DFT results

According to HSE06+D3(BJ), MgZn5O6 (C222) (under biaxial strain of -1.6% in the (010) plane) has a computed VBM–CBM gap of 2.78 eV.